Computed values

crystal	system	method	quadrupole coupling eQVzz/h of ¹⁴N [MHz]	net spin on the atom (in its Voronoi cell) [electrons]
2H-AlN	Li–vacancy defect pair (Li_Al–V_N), charge +2, spin 1/2, about Cs symmetry, nucleus: N with 4 Al at 1.89 to 1.90 Å, 2.9 Å from the atom with the most spin, mean of 2 alike	r2SCAN on HSE06 geometries	0.32	0.052
hexagonal GaN	Mn–Li defect pair (Mn_Ga–Liᵢ), charge +1, spin 2, about C1 symmetry, nucleus: N with 1 Li at 1.93 Å, 3 Ga at 1.95 to 1.99 Å and 1 Mn at 2.13 Å, 2.13 Å from the atom with the most spin	r2SCAN on HSE06 geometries	-0.86	0.071
h-BN	C–C defect pair (C_N–C_N), at the measured lattice, charge -1, spin 1/2, about C2v symmetry, nucleus: N with 3 B at 1.43 to 1.46 Å, 2.54 Å from the atom with the most spin, mean of 2 alike	r2SCAN on HSE06 geometries	-0.55	0.018